Formula	Case	Functional	Remark	q_B(reacting Si, TS) from Bader charge analysis [e]	q_B(reacting O, TS) from Bader charge analysis [e]	q_B(reacting Mo, TS) from Bader charge analysis [e]	q_B(reacting F, TS) from Bader charge analysis [e]
a-SiO2 (4.1 OH/nm²)	reaction MoOF4 → MoOF3* + F* at a full inhibitor layer of bis(dimethylamino)dimethylsilane (bound by SiMe2(NMe2)2 + H* → SiC4H12N* + C2H7N; 2.1 per nm²), less one molecule per cell,, 1.45 nm² cell	r²SCAN+rVV10	one patch of a glass that a learned potential made; the reference layer relaxed to a lower form; the slab has a lower form	3.34	-1.17	2.96	-0.85